Q: What does Boltzmann equation in r2SCAN+U, with K's mass set to 6.9 give for CrKO2 in P63/mmc (temperature: 300, mass of: K, mass: 6.9)?
A: The mean relative phonon linewidth at 300 K (BTE, r2SCAN+U, one element's mass changed) is 0.56 %, the fraction of κ_L due to wave-like tunneling at 300 K from the r2SCAN+U Boltzmann transport equation with one element's atomic mass altered is 0.68 %, the τ_4ph⁻¹/τ_tot⁻¹ of heat-carrying modes (300 K, BTE, r²SCAN+U, modified mass for one element) is 5.3 % and the Λ_50 at 300 K (phonon BTE, r2SCAN+U, mass of one element changed) is 26.6 nm.

Task: estimate the Boltzmann equation in r2SCAN+U, with O's mass set to 4 result for Lu2MnNiO6 in P21/c (temperature: 300, mass of: O, mass: 4.0).
Answer: mean relative phonon linewidth at 300 K (BTE, r2SCAN+U, one element's mass changed) 1.51 %, fraction of κ_L due to wave-like tunneling at 300 K from the r2SCAN+U Boltzmann transport equation with one element's atomic mass altered 2.12 %, τ_4ph⁻¹/τ_tot⁻¹ of heat-carrying modes (300 K, BTE, r²SCAN+U, modified mass for one element) 12.0 % and Λ_50 at 300 K (phonon BTE, r2SCAN+U, mass of one element changed) 123.0 nm

Task: estimate the Boltzmann equation in r2SCAN+U, with Mo's mass set to 27 result for MgMo2O4 in Fd-3m (temperature: 300, grain: 50, mass of: Mo, mass: 27.0).
Answer: mean relative phonon linewidth at 300 K (BTE, r2SCAN+U, one element's mass changed) 0.45 %, fraction of κ_L due to wave-like tunneling at 300 K from the r2SCAN+U Boltzmann transport equation with one element's atomic mass altered 2.44 %, τ_4ph⁻¹/τ_tot⁻¹ of heat-carrying modes (300 K, BTE, r²SCAN+U, modified mass for one element) 11.5 % and Λ_50 at 300 K (phonon BTE, r2SCAN+U, mass of one element changed) 84.9 nm

Task: estimate the Boltzmann equation in r2SCAN+U, with O's mass set to 27 result for CuCrO2 in R-3m (temperature: 300, grain: 20, mass of: O, mass: 27.0).
Answer: mean relative phonon linewidth at 300 K (BTE, r2SCAN+U, one element's mass changed) 0.82 %, fraction of κ_L due to wave-like tunneling at 300 K from the r2SCAN+U Boltzmann transport equation with one element's atomic mass altered 0.23 %, τ_4ph⁻¹/τ_tot⁻¹ of heat-carrying modes (300 K, BTE, r²SCAN+U, modified mass for one element) 14.9 % and Λ_50 at 300 K (phonon BTE, r2SCAN+U, mass of one element changed) 56.5 nm

Q: What does Boltzmann equation in r2SCAN+U, with Zr's mass set to 47.9 give for MnO3Zr in R3c (temperature: 300, mass of: Zr, mass: 47.9)?
A: The mean relative phonon linewidth at 300 K (BTE, r2SCAN+U, one element's mass changed) is 2.50 %, the fraction of κ_L due to wave-like tunneling at 300 K from the r2SCAN+U Boltzmann transport equation with one element's atomic mass altered is 8.00 %, the τ_4ph⁻¹/τ_tot⁻¹ of heat-carrying modes (300 K, BTE, r²SCAN+U, modified mass for one element) is 8.0 % and the Λ_50 at 300 K (phonon BTE, r2SCAN+U, mass of one element changed) is 40.7 nm.

Task: estimate the Boltzmann equation in r2SCAN+U, with V's mass set to 99.4 result for Ti2V2O7 in P-1 (temperature: 300, mass of: V, mass: 99.4).
Answer: mean relative phonon linewidth at 300 K (BTE, r2SCAN+U, one element's mass changed) 1.70 %, fraction of κ_L due to wave-like tunneling at 300 K from the r2SCAN+U Boltzmann transport equation with one element's atomic mass altered 6.00 %, τ_4ph⁻¹/τ_tot⁻¹ of heat-carrying modes (300 K, BTE, r²SCAN+U, modified mass for one element) 3.0 % and Λ_50 at 300 K (phonon BTE, r2SCAN+U, mass of one element changed) 67.7 nm

Task: estimate the Boltzmann equation in r2SCAN+U, with Ti's mass set to 178.5 result for O4TiV2 in Fd-3m (temperature: 300, mass of: Ti, mass: 178.5).
Answer: mean relative phonon linewidth at 300 K (BTE, r2SCAN+U, one element's mass changed) 0.81 %, fraction of κ_L due to wave-like tunneling at 300 K from the r2SCAN+U Boltzmann transport equation with one element's atomic mass altered 1.50 %, τ_4ph⁻¹/τ_tot⁻¹ of heat-carrying modes (300 K, BTE, r²SCAN+U, modified mass for one element) 5.2 % and Λ_50 at 300 K (phonon BTE, r2SCAN+U, mass of one element changed) 158.9 nm

Task: estimate the Boltzmann equation in r2SCAN+U+rVV10, with Ca's mass set to 200 result for Ca2O8V3 in C2/m (temperature: 300, grain: 50, mass of: Ca, mass: 200.0).
Answer: mean relative phonon linewidth at 300 K (BTE, r2SCAN+U, one element's mass changed) 3.12 %, fraction of κ_L due to wave-like tunneling at 300 K from the r2SCAN+U Boltzmann transport equation with one element's atomic mass altered 7.72 %, τ_4ph⁻¹/τ_tot⁻¹ of heat-carrying modes (300 K, BTE, r²SCAN+U, modified mass for one element) 4.4 % and Λ_50 at 300 K (phonon BTE, r2SCAN+U, mass of one element changed) 52.7 nm

Task: estimate the Boltzmann equation in r2SCAN+U, with Mn's mass set to 300 result for tetragonal spinel CoMn2O4 (temperature: 300, mass of: Mn, mass: 300.0).
Answer: mean relative phonon linewidth at 300 K (BTE, r2SCAN+U, one element's mass changed) 1.04 %, fraction of κ_L due to wave-like tunneling at 300 K from the r2SCAN+U Boltzmann transport equation with one element's atomic mass altered 1.67 %, τ_4ph⁻¹/τ_tot⁻¹ of heat-carrying modes (300 K, BTE, r²SCAN+U, modified mass for one element) 7.8 % and Λ_50 at 300 K (phonon BTE, r2SCAN+U, mass of one element changed) 172.4 nm

Q: What does Boltzmann equation in r2SCAN+U, with Li's mass set to 1 give for K2LiCuF6 in Fm-3m (temperature: 300, mass of: Li, mass: 1.0)?
A: The mean relative phonon linewidth at 300 K (BTE, r2SCAN+U, one element's mass changed) is 4.57 %, the fraction of κ_L due to wave-like tunneling at 300 K from the r2SCAN+U Boltzmann transport equation with one element's atomic mass altered is 10.92 %, the τ_4ph⁻¹/τ_tot⁻¹ of heat-carrying modes (300 K, BTE, r²SCAN+U, modified mass for one element) is 14.9 % and the Λ_50 at 300 K (phonon BTE, r2SCAN+U, mass of one element changed) is 13.7 nm.

Task: estimate the Boltzmann equation in r2SCAN+U, with As's mass set to 52 result for popovite (As2Cu5O10) (temperature: 300, mass of: As, mass: 52.0).
Answer: mean relative phonon linewidth at 300 K (BTE, r2SCAN+U, one element's mass changed) 3.98 %, fraction of κ_L due to wave-like tunneling at 300 K from the r2SCAN+U Boltzmann transport equation with one element's atomic mass altered 17.20 %, τ_4ph⁻¹/τ_tot⁻¹ of heat-carrying modes (300 K, BTE, r²SCAN+U, modified mass for one element) 21.1 % and Λ_50 at 300 K (phonon BTE, r2SCAN+U, mass of one element changed) 30.4 nm

Task: estimate the Boltzmann equation in r2SCAN+U, with Mg's mass set to 52 result for CrFeMgO4 in P4122 (temperature: 300, mass of: Mg, mass: 52.0).
Answer: mean relative phonon linewidth at 300 K (BTE, r2SCAN+U, one element's mass changed) 0.74 %, fraction of κ_L due to wave-like tunneling at 300 K from the r2SCAN+U Boltzmann transport equation with one element's atomic mass altered 1.60 %, τ_4ph⁻¹/τ_tot⁻¹ of heat-carrying modes (300 K, BTE, r²SCAN+U, modified mass for one element) 2.3 % and Λ_50 at 300 K (phonon BTE, r2SCAN+U, mass of one element changed) 201.6 nm

Task: estimate the Boltzmann equation in r2SCAN+U, with Mg's mass set to 54.9 result for spinel Cr2MgO4 (temperature: 300, mass of: Mg, mass: 54.9).
Answer: mean relative phonon linewidth at 300 K (BTE, r2SCAN+U, one element's mass changed) 0.50 %, fraction of κ_L due to wave-like tunneling at 300 K from the r2SCAN+U Boltzmann transport equation with one element's atomic mass altered 1.00 %, τ_4ph⁻¹/τ_tot⁻¹ of heat-carrying modes (300 K, BTE, r²SCAN+U, modified mass for one element) 4.0 % and Λ_50 at 300 K (phonon BTE, r2SCAN+U, mass of one element changed) 223.8 nm

Task: estimate the Boltzmann equation in r2SCAN+U, with Ra's mass set to 137.3 result for CdCuF7Ra in P21/c (temperature: 300, mass of: Ra, mass: 137.3).
Answer: mean relative phonon linewidth at 300 K (BTE, r2SCAN+U, one element's mass changed) 5.29 %, fraction of κ_L due to wave-like tunneling at 300 K from the r2SCAN+U Boltzmann transport equation with one element's atomic mass altered 43.40 %, τ_4ph⁻¹/τ_tot⁻¹ of heat-carrying modes (300 K, BTE, r²SCAN+U, modified mass for one element) 18.7 % and Λ_50 at 300 K (phonon BTE, r2SCAN+U, mass of one element changed) 9.2 nm

Task: estimate the Boltzmann equation in r2SCAN+U, with O's mass set to 4 result for BaNiO6SrW in F-43m (temperature: 300, mass of: O, mass: 4.0).
Answer: mean relative phonon linewidth at 300 K (BTE, r2SCAN+U, one element's mass changed) 4.04 %, fraction of κ_L due to wave-like tunneling at 300 K from the r2SCAN+U Boltzmann transport equation with one element's atomic mass altered 10.28 %, τ_4ph⁻¹/τ_tot⁻¹ of heat-carrying modes (300 K, BTE, r²SCAN+U, modified mass for one element) 22.5 % and Λ_50 at 300 K (phonon BTE, r2SCAN+U, mass of one element changed) 8.9 nm

Q: What does Boltzmann equation in r2SCAN+U, with Ge's mass set to 28.1 give for spinel GeNi2O4 (temperature: 300, grain: 20, mass of: Ge, mass: 28.1)?
A: The mean relative phonon linewidth at 300 K (BTE, r2SCAN+U, one element's mass changed) is 0.90 %, the fraction of κ_L due to wave-like tunneling at 300 K from the r2SCAN+U Boltzmann transport equation with one element's atomic mass altered is 1.00 %, the τ_4ph⁻¹/τ_tot⁻¹ of heat-carrying modes (300 K, BTE, r²SCAN+U, modified mass for one element) is 3.0 % and the Λ_50 at 300 K (phonon BTE, r2SCAN+U, mass of one element changed) is 189.7 nm.

Task: estimate the Boltzmann equation in r2SCAN+U, with Na's mass set to 7 result for Na2Ni3O6 in C2/m (temperature: 300, mass of: Na, mass: 7.0).
Answer: mean relative phonon linewidth at 300 K (BTE, r2SCAN+U, one element's mass changed) 0.97 %, fraction of κ_L due to wave-like tunneling at 300 K from the r2SCAN+U Boltzmann transport equation with one element's atomic mass altered 2.57 %, τ_4ph⁻¹/τ_tot⁻¹ of heat-carrying modes (300 K, BTE, r²SCAN+U, modified mass for one element) 4.2 % and Λ_50 at 300 K (phonon BTE, r2SCAN+U, mass of one element changed) 36.7 nm

Task: estimate the Boltzmann equation in r2SCAN+U, with Pb's mass set to 50.9 result for O3PbV in P4mm (temperature: 300, mass of: Pb, mass: 50.9).
Answer: mean relative phonon linewidth at 300 K (BTE, r2SCAN+U, one element's mass changed) 1.60 %, fraction of κ_L due to wave-like tunneling at 300 K from the r2SCAN+U Boltzmann transport equation with one element's atomic mass altered 2.00 %, τ_4ph⁻¹/τ_tot⁻¹ of heat-carrying modes (300 K, BTE, r²SCAN+U, modified mass for one element) 6.0 % and Λ_50 at 300 K (phonon BTE, r2SCAN+U, mass of one element changed) 34.3 nm

Task: estimate the Boltzmann equation in r2SCAN+U, with V's mass set to 69.7 result for Ga4O9V2 in P-3c1 (temperature: 300, mass of: V, mass: 69.7).
Answer: mean relative phonon linewidth at 300 K (BTE, r2SCAN+U, one element's mass changed) 2.97 %, fraction of κ_L due to wave-like tunneling at 300 K from the r2SCAN+U Boltzmann transport equation with one element's atomic mass altered 16.81 %, τ_4ph⁻¹/τ_tot⁻¹ of heat-carrying modes (300 K, BTE, r²SCAN+U, modified mass for one element) 4.8 % and Λ_50 at 300 K (phonon BTE, r2SCAN+U, mass of one element changed) 22.2 nm

Task: estimate the Boltzmann equation in r2SCAN+U, with K's mass set to 132.9 result for CuGdKO3 in C2/m (temperature: 300, mass of: K, mass: 132.9).
Answer: mean relative phonon linewidth at 300 K (BTE, r2SCAN+U, one element's mass changed) 2.16 %, fraction of κ_L due to wave-like tunneling at 300 K from the r2SCAN+U Boltzmann transport equation with one element's atomic mass altered 5.74 %, τ_4ph⁻¹/τ_tot⁻¹ of heat-carrying modes (300 K, BTE, r²SCAN+U, modified mass for one element) 8.4 % and Λ_50 at 300 K (phonon BTE, r2SCAN+U, mass of one element changed) 29.8 nm

Q: What does Boltzmann equation in r2SCAN+U, with Se's mass set to 32.1 give for NiSeO4 in Cmcm (temperature: 300, mass of: Se, mass: 32.1)?
A: The mean relative phonon linewidth at 300 K (BTE, r2SCAN+U, one element's mass changed) is 1.48 %, the fraction of κ_L due to wave-like tunneling at 300 K from the r2SCAN+U Boltzmann transport equation with one element's atomic mass altered is 2.07 %, the τ_4ph⁻¹/τ_tot⁻¹ of heat-carrying modes (300 K, BTE, r²SCAN+U, modified mass for one element) is 4.6 % and the Λ_50 at 300 K (phonon BTE, r2SCAN+U, mass of one element changed) is 35.3 nm.

Q: What does Boltzmann equation in r2SCAN+U, with Ga's mass set to 52 give for CoGa2O4 in Fd-3m (temperature: 300, mass of: Ga, mass: 52.0)?
A: The mean relative phonon linewidth at 300 K (BTE, r2SCAN+U, one element's mass changed) is 1.44 %, the fraction of κ_L due to wave-like tunneling at 300 K from the r2SCAN+U Boltzmann transport equation with one element's atomic mass altered is 3.76 %, the τ_4ph⁻¹/τ_tot⁻¹ of heat-carrying modes (300 K, BTE, r²SCAN+U, modified mass for one element) is 3.4 % and the Λ_50 at 300 K (phonon BTE, r2SCAN+U, mass of one element changed) is 136.0 nm.

Q: What does Boltzmann equation in r2SCAN+U, with Ti's mass set to 150 give for Ti2V4O9 in P-3c1 (temperature: 300, grain: 50, mass of: Ti, mass: 150.0)?
A: The mean relative phonon linewidth at 300 K (BTE, r2SCAN+U, one element's mass changed) is 1.25 %, the fraction of κ_L due to wave-like tunneling at 300 K from the r2SCAN+U Boltzmann transport equation with one element's atomic mass altered is 3.49 %, the τ_4ph⁻¹/τ_tot⁻¹ of heat-carrying modes (300 K, BTE, r²SCAN+U, modified mass for one element) is 3.7 % and the Λ_50 at 300 K (phonon BTE, r2SCAN+U, mass of one element changed) is 164.9 nm.

Q: What does Boltzmann equation in r2SCAN+U, with Y's mass set to 157.2 give for Gd3O16V4Y in C222 (temperature: 300, grain: 20, mass of: Y, mass: 157.2)?
A: The mean relative phonon linewidth at 300 K (BTE, r2SCAN+U, one element's mass changed) is 2.19 %, the fraction of κ_L due to wave-like tunneling at 300 K from the r2SCAN+U Boltzmann transport equation with one element's atomic mass altered is 8.52 %, the τ_4ph⁻¹/τ_tot⁻¹ of heat-carrying modes (300 K, BTE, r²SCAN+U, modified mass for one element) is 6.3 % and the Λ_50 at 300 K (phonon BTE, r2SCAN+U, mass of one element changed) is 37.3 nm.